Calculated properties

Crystal  Space group  Case  Method  Remark  Electron affinity [eV]  observed
CdIn2GeAs4  I-42m  (100) surface, 6.0 Å film  DFT-r2SCAN  -  4.41  -
monoclinic Hg₅S₃Se₂(100) surface  No. 5  18.9-Å-thick slab  DFT-r2SCAN  -  5.33  -
SrMoF6  I4/m  (110) surface, 8.7 Å film  DFT-r2SCAN  -  4.92  -
HgAsP  R3m  (11-20) surface, 5.2 Å film  DFT-HSE06  -  3.71  -
CsAuTe  -  (001)-oriented film, approx. thickness 14 Å, Rb instead of the outermost Cs  DFT-r2SCAN  -  2.32  -
trigonal ScAl₅N₆(10-10) surface  No. 157  4.8-Å-thick slab  DFT-PBEsol  -  3.51  -
tetragonal ScGeTaO₆(100) surface  No. 102  4.6-Å-thick slab  GAM  -  4.01  -
orthorhombic Ca₂MgAsSb(100) surface  No. 36  6.6-Å-thick slab  r2SCAN+D3(BJ)  -  3.30  -
PtGeTe  Pca21  (010) surface, 18.9 Å film  r2SCAN+rVV10  -  5.04  -
orthorhombic Sr₃SSe₂(010) surface  No. 71  6.1-Å-thick slab  v2-sregTM  -  1.99  -
tetragonal InAl₄PSb₄(100) surface  No. 82  14.4-Å-thick slab  DFT-r2SCAN  -  4.48  -
wurtzite InN  P63mc  (10-10) surface, 9.2 Å film  DFT-PBEsol  -  4.85  InN (P63mc): electron affinity 5.8 eV (approximate)
ScPS₄ (scandium thiophosphate)  -  2D sheet  DFT-r2SCAN  -  4.53  -
InSiS₃  -  2D sheet  HSE12  -  4.16  -
CuAlSeTe  Cc  (010) surface, 4.1 Å film  DFT-PBEsol  -  3.51  -
cubic SrCaSi(110) surface  No. 216  12.9-Å-thick slab  DFT-r2SCAN  -  2.64  -
rhombohedral Pb₄SnSeTe₄(11-20) surface  No. 166  4.5-Å-thick slab  r2SCAN+rVV10  -  3.46  -
monoclinic YSbS₃(010) surface  No. 11  8.1-Å-thick slab  DFT-PBEsol  -  4.11  -
monoclinic CsAsH(010) surface  No. 12  14.1-Å-thick slab  MS0  -  1.96  -
monoclinic Sb₂SSeTe  No. 8  2D sheet, 2-layer slab  DFT (LDA)  doubtful  5.41  -
rhombohedral HfSn₂Se₆  No. 148  2D sheet, 1-layer slab  HISS  doubtful: this k-mesh is coarse for a metal  5.58  -
rhombohedral BiAsSe₃  No. 160  2D sheet, 1-layer slab  optB88-vdW  -  5.25  -
monoclinic SnGe₄Si(010) surface  No. 8  slab thickness 4.1 Å, H-passivated  GAM  -  2.88  -
Sn₂PtS₅Se  -  2D sheet  DFT-r2SCAN  doubtful  4.78  -